Task: estimate the PBEsol+DMFT result for C10H24Cu2N4O8 (#2) (pressure: 8 GPa) (remark: not the ground state).
Answer: largest long-lived d-shell local moment in the paramagnetic state 0.806 μB and instantaneous d-shell moment (maximum over sites) 0.913 μB